DFT results

amorphous In-Ga oxide (In:Ga = 1:5), Ga atom (bonded to 4 O; 3.60 Å from the defect) at an O vacancy holding one H (charge -1; as H on metal; the missing O was bonded to 1 In and 2 Ga; nearest metals Ga at 1.8 Å, In at 2.1 Å, Ga at 2.1 Å, Ga at 3.4 Å and Ga at 3.6 Å) by LAK on r2SCAN geometries (remark: such values missed their lab check; a learned potential made the glass; metals trap two of the electrons, and in HSE06 such forms are almost never as stable as charge +1) -> ⁷¹Ga quadrupolar coupling constant C_Q 23.1 MHz
Ga2O3 in the amorphous phase, Ga atom (bonded to 5 O at 1.84 to 2.04 Å), quenched structure 8, no defects by HSE06 on r2SCAN geometries (remark: such values missed their lab check; a learned potential made the glass) -> ⁷¹Ga quadrupolar coupling constant C_Q 23.7 MHz
a-GaZnO (Ga:Zn = 5:1), Ga atom (with a share of the trapped electrons; neighbours O at 1.86, 1.88 and 1.90 Å; nearest metal Ga at 2.43 Å; 1.55 Å from the defect) at an O vacancy holding one H (charge -1; as H on metal; the missing O was bonded to 3 Ga; nearest metals Ga at 1.5 Å, Ga at 1.5 Å, Ga at 1.8 Å, Ga at 3.3 Å and Ga at 3.5 Å) by LAK on r2SCAN geometries (remark: such values missed their lab check; a learned potential made the glass; metals trap two of the electrons) -> ⁷¹Ga quadrupolar coupling constant C_Q 18.3 MHz, electric-field-gradient (EFG) asymmetry η 0.49